Simulation summary

* Ti$_4$S$_2$Se$_5$Te in P3m1: DFT-r2SCAN (remark: doubtful: it includes the strain energy of another functional's geometry) formation energy -1.28 eV per atom